DFT results

gaseous TiCl3(acac), name: (acetylacetonato)trichlorotitanium; binary-encounter-Bethe (BEB) theory on Hartree-Fock orbitals with an ωB97M-V threshold (remark: not checked against measurements; Hartree-Fock's electronic state may differ from DFT's); total EI cross section (10 eV) 0.0454 Å²; total EI cross section (12 eV) 0.426 Å²; total EI cross section (15 eV) 2.56 Å²; total EI cross section (20 eV) 7.77 Å²; total EI cross section (30 eV) 15.8 Å²; total EI cross section (50 eV) 22.9 Å²
O⁺ fragment ion production via e⁻ + MoO₂H → Mo(O)H + O⁺ + 2e⁻ in the gas phase; PBE0-D3(BJ)//ωB97X-D3(BJ) (remark: not checked against measurements); thermochemical threshold at 0 K 20.07 eV
reaction Ni(CO)* → Ni* + CO* on Ni-terminated δ-Ni2Si(100) (axes b < a < c); harmonic transition-state theory on r²SCAN+rVV10//rev-vdW-DF2 (remark: the same calculation in rev-vdW-DF2 missed its lab check on barriers); log₁₀ of the forward rate constant kf (s⁻¹) at 200 °C 7.8; log₁₀ of the forward rate constant kf (s⁻¹) at 300 °C 8.6; log₁₀ of the forward rate constant kf (s⁻¹) at 400 °C 9.2; log10 kb (s⁻¹ per site, unit coverages) at 300 °C 9.2
CHCHCHC adsorbed on the Ru (101̄1) facet; r²SCAN+rVV10//rev-vdW-DF2 (remark: the same calculation in rev-vdW-DF2 missed its lab check); formation energy (reference species: CH₄(g), H₂(g)) 2.90 eV
TiN(111) with a complete O monolayer at the would-be N positions and 1/3 ML of H bound to O, Si atom (in C6H19N2Si, which has no bond to the surface; bonded to 2 N and 2 C) of reacted SiMe2(NMe2)2 (turned into C6H19N2Si (with H from the slab, with no bond to the surface)), adsorption density 1.08 nm⁻²; r²SCAN on r²SCAN+rVV10 geometries (remark: an idealized termination; other products may be lower; the hole is probably overscreened in this small cell; a charge-transfer final state, so the main line may lie higher); Bader charge on core-ionised Si, counting the hole's positive charge 2.31 e; Bader electrons gained by the adsorbate upon core-hole creation (overestimates the charge transfer) 0.63
amorphous In-Ga-Zn-O (In:Ga:Zn = 2:1:3), H atom (of a hydroxyl; nearest O at 0.980 and 2.34 Å; its O has Zn at 2.00 Å (which has 4 O), In at 2.14 Å (5 O), In at 2.15 Å (5 O); H at 1.58 Å) at an O vacancy holding two H (charge +2; as one H on metal and a hydroxyl; the missing O was bonded to 1 In and 3 Zn; nearest metals Zn at 1.7 Å, Zn at 2.2 Å, Zn at 2.2 Å, In at 2.5 Å and Zn at 3.0 Å); r2SCAN meta-GGA (remark: such values missed their lab check, which had only other elements; a learned potential made the glass); quadrupolar coupling C_Q(²H) 0.249 MHz; quadrupolar asymmetry parameter ηQ 0.05
third transition state in the aqueous cleavage of the Si-Si bond of Si(SiH3)2(OH)-SiH3 (a cluster model of silicon) by F⁻, 1 further explicit water, etchant at 1 mol/L, associative path; at this point: H transfer; B3LYP-D4/C-PCM; silicon–silicon separation along the bond to the leaving group 4.009 Å; absolute value of the imaginary frequency 724 cm^-1
amorphous In-Ga-Zn-O (In:Ga:Zn = 2:2:1), O atom (bonded to 1 In, 2 Ga and 1 Zn; 2.40 Å from the defect) at interstitial H (charge -1; as H on metal; nearest metals Ga at 1.8 Å, Zn at 1.9 Å, In at 2.0 Å, Ga at 3.3 Å and Zn at 3.7 Å); HSE06 on r²SCAN geometries (remark: such values missed their lab check; a learned potential made the glass; usually not the lowest form at this charge); ¹⁷O NMR quadrupolar coupling parameter C_Q -4.40 MHz
layered hexagonal phase of GaN with a scandium cation fraction of 8.33%, constrained to stay flat, εxx = εyy = -1% referred to the wurtzite phase's (0001) plane, one SQS realization, Ga₄₄Sc₄N₄₈; DFT (PBEsol) (remark: not checked against measurements); lattice parameter a 3.178 Å; lattice constant c 5.160 Å
gaseous Rh(NMe2)3, name: tris(dimethylamido)rhodium; ωB97M-V//ωB97X-D3(BJ) (remark: not checked against measurements); vertical ionization potential 6.88 eV; adiabatic electron affinity 0.73 eV
B33 TiNi (Cmcm), setting with a shortest and b longest; DFT (PBEsol); lattice parameter a 2.884 Å; b 9.288 Å; lattice parameter c 3.967 Å
gaseous Mo(NtBu)2Me, name: bis(tert-butylimido)(methyl)molybdenum; ωB97M-V//ωB97X-D3(BJ) (remark: a ground state's spin is unsure); change in anion energy upon geometry optimization from the neutral structure -0.27 eV
glassy InGaZnO₄, O atom (bonded to 1 In, 1 Ga and 1 Zn; 2.42 Å from the defect) at interstitial H (charge +1; as a hydroxyl; nearest metals Ga at 2.4 Å, Zn at 2.5 Å, Zn at 2.7 Å, Zn at 2.8 Å and Ga at 3.0 Å); r2SCAN meta-GGA (remark: such values missed their lab check; a learned potential made the glass); ¹⁷O NMR quadrupolar coupling parameter C_Q 5.33 MHz; quadrupolar asymmetry parameter ηQ 0.18
1L MoS₂ covered by amorphous Al₂O₃, O atom (bonded to 3 Al at 1.74 to 1.87 Å; 6.4 Å into the amorphous Al2O3 from the interface) in a stack; r²SCAN ΔSCF on HSE06+D3(BJ) geometries (remark: atoms' shifts narrowly missed their lab check; one small model of the interface); O 1s XPS peak shift towards higher binding energy from the average position inside the amorphous Al₂O₃ 0.20 eV
hydroxyl-covered monoclinic HfO₂(1̄11) with OH densities of 2.3 nm⁻² (terminal) and 2.3 nm⁻² (bridging), surface Hf atom (bonded to 6 O, and to N of the adsorbate; 1.8 Å below the adsorbate-free surface's top heavy atom; one of 2 alike) beside reacted Hf(NMe2)4 (split into C6H18HfN3 (on Hf and O) and C2H7N (with H from the slab, with no bond to the surface)), adsorption density 0.76 nm⁻²; HSE06 ΔSCF on r²SCAN+rVV10 geometries (remark: its lab check passed, but had no case like this; other products may be lower; less sure for a transition metal in a compound); XPS chemical shift of Hf 4f7/2 from the substrate component 0.00 eV
fluorine substituting for oxygen in amorphous indium gallium zinc oxide (In:Ga:Zn = 3:1:1), O site, d(O–Zn) = 2.00, 2.06 Å and d(O–In) = 2.12, 2.21 Å in the defect-free cell, EF = E_CBM, chemical potentials from ½F₂ and ½O₂; HSE06 (relaxed in HSE06) (remark: a learned potential made the glass; not checked against measurements; one site in one model); ΔEf (charge +1) -1.10 eV; ΔEf (charge -1) 0.45 eV
gas-phase oxidative addition Ir(EtCp) + Si2H6 → Ir(EtCp)(SiH3)2; PW6B95-D3(BJ)//ωB97X-D3(BJ) (remark: the same calculation in ωB97M-V missed its lab check on transition metals' reaction enthalpies; strong spin-orbit coupling is left out); ΔrH(298 K) -354.3 kJ mol⁻¹
interstitial Al in amorphous SiO₂, ensemble mean over amorphous models, lowest-energy site in each; HSE06 on r²SCAN geometries (remark: not checked against measurements; a learned potential made the glass); (+/3+) level relative to the valence band maximum 2.44 eV; (0/+) level relative to the valence band maximum 5.02 eV
α-cristobalite SiO₂(101) terminated by 4.9 non-geminal single silanol groups per nm², reaction O-SiH(NMe2)2* + OH → O-Si(NMe2)2(OH)* + H (ligand's substitution by a radical; following O-H* + SiH(NMe2)3 → O-SiH(NMe2)2* + HNMe2; the grafted Si is bonded to one O of the surface), periodic surface cell, 1.63 nm²; r²SCAN+rVV10 (remark: not checked against measurements); reaction energy from separated reactants to separated products -1.61 eV; E(separated products, best site found) − E(separated reactants) -1.91 eV; reaction energy from separated reactants to adsorbed products, before desorption -1.80 eV; E_des of the gaseous product 0.19 eV
Ca-substituted rocksalt MgO (2 Ca_Mg per 16-f.u. cell), one quasi-random cell, stress-free, space group Fmmm, pseudocubic axes a ≤ b ≤ c; DFT (PBEsol) (remark: the same calculation in r2SCAN+rVV10 missed its lab check); soft-mode frequency along the a axis 308 cm^-1; polar soft-mode frequency ωSM along b 308 cm^-1; polar soft-mode frequency ωSM along c 255 cm^-1; soft-mode fraction of the ionic dielectric tensor component ε_ion,aa 0.13; soft-mode share of the b-axis lattice permittivity 0.13; soft-mode share of the c-axis lattice permittivity 0.13
β-Si₃N₄ (P6₃/m), N vacancy (V_N), charge -2, spin 1/2, on the N site with 3 Si at a mean 1.74 Å, about Cs symmetry, nucleus: N with 3 Si at 1.71 to 1.82 Å, 3.79 Å from the atom with the most spin, mean of 2 alike; HSE06 hybrid DFT; principal component of A(¹⁴N) with the smallest absolute value 36.0 MHz; nitrogen-14 hyperfine interaction tensor eigenvalue with the middle absolute value 36.4 MHz; largest-magnitude principal value of the ¹⁴N hyperfine tensor 41.1 MHz; core polarisation term of the ¹⁴N isotropic HFCC -0.72 MHz
wurtzite Al₀.₇₅Sc₀.₂₅N(0001) capacitor with Hf(0001) electrodes under short-circuit boundary conditions, 8 cation layers thick, ordered alloy with zigzag minority-cation chains, hcp Hf strained to match the film, single domain; LDA on r²SCAN+rVV10 geometries (remark: the same calculation in r2SCAN+rVV10 missed its lab check; an interface reacted; includes any change in the interface's bonding); Φn(P away from electrode) − Φn(P toward electrode) -0.69 eV
gas-phase protolysis Ir(acac)(cod) + HI → Ir(cod)I + Hacac, Hacac: acetylacetone (enol), acac: acetylacetonate, cod: 1,5-cyclooctadiene; transition-state theory with Eckart tunneling on ωB97M-V//ωB97X-D3(BJ) (remark: this method missed its lab check on rates); log10(k∞/cm³ molecule⁻¹ s⁻¹) at 100 °C -17.2; log10(k∞/cm³ molecule⁻¹ s⁻¹) at 200 °C -16.5; log10(k∞/cm³ molecule⁻¹ s⁻¹) at 300 °C -16.0; log10(k∞/cm³ molecule⁻¹ s⁻¹) at 400 °C -15.6
gaseous Mo(C6H6)⁻, doublet, anion of: (benzene)molybdenum; ωB97X-D3(BJ); zero-point energy EZP 2.741 eV
aqueous cleavage of the Si-C bond of Si(OH)3-CH=CH2 (a cluster model of a low-k film, as made or after a plasma) by water, neat H₂O, direct path not via an adduct, 3 added explicit H₂O; ωB97M-V/SMD//B3LYP-D4 (remark: this method missed its lab check; the change with temperature is unreliable; a lower path may exist); largest free energy barrier at 80 °C measured from the reactants or any preceding minimum 175.8 kJ mol⁻¹; log10 k (Eyring, per bond, k in s⁻¹, 80 °C, pure water) -13.1; largest free energy barrier at 160 °C measured from the reactants or any preceding minimum 190.1 kJ mol⁻¹; log10 k (Eyring, per bond, k in s⁻¹, 160 °C, pure water) -10.0
Co(0001) + adatom, reaction Co* + H(Me2amd)(g) → Co(Me2amd)* + 0.5 H2(g) (Me2amd = N,N'-dimethylacetamidinate) at the added Co atom (originally bonded to 3 Co), 1.31 nm^2 surface supercell; r²SCAN+rVV10 (remark: not checked against measurements; a state may be metastable); ligand uptake energy (negative = exothermic) -1.79 eV
anti-aligned HfS₂ bilayer in the AbC AcB registry, εxx = εyy = +2%, atomic planes listed from the bottom, A/B/C for anions and a/b/c for cations; optB86b-vdW (remark: not checked against measurements); electrostatic potential jump from the vacuum below to the vacuum above 25.7 mV; interlayer shear mode frequency in the rigid-layer approximation 13.5 cm^-1; ω_LBM (rigid layers) 31.0 cm^-1; V_top − V_bottom (mean electrostatic potential at each layer's atoms) 19.3 mV
Cu2O(100) with 5.6 bridging OH per nm² (a model of copper's native oxide), reaction O-H* + Hf(NMe2)4 → O-Hf(NMe2)3* + HNMe2 (Hf(NMe2)4 = tetrakis(dimethylamido)hafnium) at a full inhibitor layer of bis(dimethylamino)dimethylsilane (bound by SiMe2(NMe2)2 + H* → SiC4H12N* + C2H7N; 1.4 per nm²), 1.43 nm² cell; HSE06-D3(BJ)//r²SCAN+rVV10 (remark: not checked against measurements; an unconfirmed saddle); saddle-point energy relative to the isolated reactants -0.48 eV; ΔE‡ (from the adsorbed state) 0.52 eV
gaseous Pb(OiPr)4; PBE0-D3(BJ); magnitude of the dipole moment 0.02 D; ε_HOMO -7.42 eV; theoretical energy difference between the LUMO and the HOMO 4.80 eV; zero-point correction 1025.2 kJ mol⁻¹; standard absolute molar entropy, 298 K 683 J/(mol K); calculated harmonic wavenumber of the strongest IR absorption band 989 cm^-1
GaN(0001) with co-adsorbed H on surrounding sites, reaction NH2* + H* → NH3(g) (recombinative desorption) at two neighbouring top atoms (Al-NH2 and Ga-H), 0.75 ML H coverage, 1.05 nm² surface cell; rev-vdW-DF2//r²SCAN+rVV10 (remark: r2SCAN+rVV10 missed its lab check on barriers); forward activation energy 1.21 eV; energy barrier of the reverse surface reaction, from adsorbed products 0.45 eV; overall activation energy, largest rise from any state to a later one, with desorption included 2.74 eV
unsupported 8-cation-layer Hf₀.₅Zr₀.₅O₂ (110) slab cleaved from the monoclinic P21/c phase, hafnium planes alternating with zirconium planes, each surface having 1 oxygen atom(s) per 38 Å² cell replaced with 2 fluorine atoms apiece; r²SCAN+rVV10 (remark: the same calculation in HSE06 missed its lab check; the k-mesh can miss a band edge); ionisation potential from the bulk valence band maximum at the higher-vacuum-level face 8.42 eV; bulk-based ionization potential (IP) of the surface with lower E_vac 8.37 eV
fluorine incorporated in place of oxygen in an amorphous In-Zn-O network (In-to-Zn ratio of 1 to 1), on a threefold-coordinated O site with In neighbors at 2.08, 2.12 and 2.15 Å in the pristine host; DD-PBE0 (remark: a learned potential made the glass; not checked against measurements; one site in one model; may include the glass's own relaxation); (−/+) level's depth below the conduction band minimum -0.25 eV